crystal	system	functional	remark	axial ⁹¹Zr hyperfine coupling b (A∥ = a + 2b) [MHz]
baddeleyite (ZrO₂)	(Ge_{Zr}–Sc_{Zr}) defect complex, charge 0, spin 1/2, about C1 symmetry, nucleus: Zr with 7 O at 2.04 to 2.33 Å, 2.17 Å from the atom with the most spin	r2SCAN on HSE06 geometries	a lower, rearranged state exists; the isotropic part lacks core polarization; in a test radical the isotropic part was over 25% off the all-electron value	-0.76